Computed values

HSE06 on r2SCAN geometries gives an O atom (bonded to 3 In and 1 Zn at 2.04 to 2.40 Å) in amorphous In-Ga-Zn oxide (In:Ga:Zn = 2:1:2) (defect-free, quenched sample 4) (remark: such values missed their lab check; a learned potential made the glass; the sign means little, as η is near 1) a quadrupole coupling C_Q of ¹⁷O of -3.55 MHz.
HSE06 on r2SCAN geometries gives an O atom (bonded to 1 In and 2 Zn; 3.42 Å from the defect) at an O vacancy (charge +2; the missing O was bonded to 2 In and 2 Zn; nearest metals Zn at 2.3 Å, In at 2.5 Å, Zn at 3.1 Å, Ga at 3.3 Å and In at 3.3 Å) in amorphous InGaZnO4 of low density (5.24 g/cm³) (remark: such values missed their lab check; a learned potential made the glass) a quadrupole coupling C_Q of ¹⁷O of 5.63 MHz.
LAK on r2SCAN geometries predicts that an O atom (of a hydroxyl; neighbours In at 2.15 Å (which has 6 O), In at 2.17 Å (6 O), Zn at 2.25 Å (5 O); H at 0.970 Å; 0.97 Å from the defect) at interstitial H (charge -1; as a hydroxyl; nearest metals In at 2.6 Å, In at 2.6 Å, Ga at 2.7 Å, Zn at 2.8 Å and In at 3.1 Å) in amorphous indium gallium zinc oxide with an atomic ratio of In:Ga:Zn = 3:1:2 (remark: such values missed their lab check; a learned potential made the glass; it may ionize in a larger cell; metals trap two of the electrons, and in HSE06 such forms are almost never as stable as charge +1) has a quadrupole coupling C_Q of ¹⁷O of -5.66 MHz and a field-gradient asymmetry η of 0.64.
HSE06 on r2SCAN geometries gives an O atom (bonded to 2 In and 1 Ga; 3.95 Å from the defect) at interstitial H (charge -1; as a hydroxyl; nearest metals Zn at 2.3 Å, Ga at 2.5 Å, Zn at 2.6 Å, In at 2.8 Å and Zn at 2.9 Å) in amorphous indium gallium zinc oxide with an atomic ratio of In:Ga:Zn = 4:2:3 (remark: such values missed their lab check; a learned potential made the glass; it may ionize in a larger cell; metals trap two of the electrons, and in HSE06 such forms are almost never as stable as charge +1; includes a lasting rearrangement of the glass) a quadrupole coupling C_Q of ¹⁷O of 5.42 MHz.
HSE06 on r2SCAN geometries predicts that an O atom (bonded to 1 In, 1 Ga and 1 Zn; 2.87 Å from the defect) at interstitial H (charge -1; as a hydroxyl; nearest metals Ga at 2.4 Å, Zn at 2.6 Å, In at 2.9 Å, Zn at 3.0 Å and Zn at 3.0 Å) in amorphous indium gallium zinc oxide with an atomic ratio of In:Ga:Zn = 1:3:2 (remark: such values missed their lab check; a learned potential made the glass; metals trap two of the electrons, and in HSE06 such forms are almost never as stable as charge +1; includes a lasting rearrangement of the glass) has a quadrupole coupling C_Q of ¹⁷O of 2.77 MHz.
r2SCAN gives an O atom (bonded to 2 In and 1 Ga; to 1 In, 1 Ga and 1 Zn without the defect; 1.53 Å from the defect) at interstitial H (charge -1; as a hydroxyl; nearest metals Zn at 2.4 Å, Ga at 2.5 Å, In at 2.7 Å, In at 2.7 Å and In at 2.7 Å) in amorphous In-Ga-Zn oxide (In:Ga:Zn = 2:1:3) (remark: such values missed their lab check; a learned potential made the glass; metals trap two of the electrons, and in HSE06 such forms are almost never as stable as charge +1; includes a lasting rearrangement of the glass) a quadrupole coupling C_Q of ¹⁷O of 3.85 MHz and a field-gradient asymmetry η of 0.78.
r2SCAN with semicore states gives an O atom (bonded to 2 In and 2 Zn at 1.97 to 2.20 Å) (the lower in coupling of 2 such) in amorphous InZnO_x (In/Zn = 1/2) (no defects, quench #1) (remark: such values missed their lab check; a learned potential made the glass) a quadrupole coupling C_Q of ¹⁷O of 1.27 MHz.
LAK on r2SCAN geometries gives an O atom (bonded to 3 In and 1 Zn at 2.05 to 2.20 Å) in amorphous InZnO_x (In/Zn = 1/1) (no defects, quench #2) (remark: such values missed their lab check; a learned potential made the glass) a quadrupole coupling C_Q of ¹⁷O of 1.28 MHz.